Simulation summary

Si0.5Ge0.5 biaxially strained to match the underlying Si(001) substrate, Si atom (bonded to 2 Si at 2.35 to 2.41 Å and 1 Ge at 2.40 Å; 2.1 Å from the defect's centre; 6.2 Å into the Si0.5Ge0.5 from the interface) at a Ge vacancy (charge -1; spin moment 1 μB; 4.9 Å into the Si0.5Ge0.5 from the interface) in a stack / PBEsol ΔSCF on HSE06 geometries (remark: atoms' shifts narrowly missed their lab check; one small model of the interface; the frozen core made Si's shifts 12% too large in test molecules) / Si 2p ΔBE, initial-state part (with defect minus without, same atom) -0.31 eV / final-state contribution to the Si 2p core-level shift relative to the same atom without the defect -0.39 eV
4H-silicon carbide, Cl_C–B_C, 4H polytype, charge 0, on the C site with 4 Si at 1.88 to 1.90 Å and the C site with 4 Si at 1.89 Å, atom: Si with 2 C at 1.83 to 1.84 Å, 1 B at 1.85 Å and 1 Cl at 2.30 Å, 1.9 Å from the defect / r2SCAN ΔSCF (remark: such values missed their lab check; the frozen core may make Si's shifts 10 to 20% too large) / Si 2p initial-state CLS vs. the equivalent site in defect-free bulk 0.20 eV
Si0.75Ge0.25 biaxially strained to match the underlying Si(001) substrate, Si atom (bonded to 3 Si at 2.35 to 2.40 Å; 2.1 Å from the defect's centre; 7.6 Å into the Si from the other interface) at a Si vacancy (charge -1; spin moment 1 μB; 7.5 Å into the Si from the interface) in a stack / PBEsol ΔSCF on HSE06 geometries (remark: atoms' shifts narrowly missed their lab check; one small model of the interface; the frozen core made Si's shifts 12% too large in test molecules) / Si 2p ΔBE, initial-state part (with defect minus without, same atom) -0.39 eV
HfO2/SiO2 on (001) Si0.75Ge0.25 coherently strained to silicon, Si atom (bonded to 2 H at 1.48 to 1.49 Å, 1 O at 1.64 Å and 1 Ge at 2.38 Å; bonded to the added H; 0.2 Å into the amorphous SiO2 from the Si0.75Ge0.25/SiO2 interface at the channel's lower face) at interstitial H (charge 0; spin moment 1 μB; 1.4 Å into the amorphous SiO2 from the Si0.75Ge0.25/SiO2 interface at the channel's lower face) in a stack / PBEsol ΔSCF on HSE06 geometries (remark: atoms' shifts narrowly missed their lab check; one small model of the interface; the alloy is an ordered stand-in; the frozen core made Si's shifts 12% too large in test molecules; includes this model's interface dipole) / Si 2p ΔBE (initial-state part, ref. mean BE inside Si0.75Ge0.25 without the defect) 0.25 eV / Si 2p CLS, final-state term (zero at the mean line inside defect-free Si0.75Ge0.25) 0.76 eV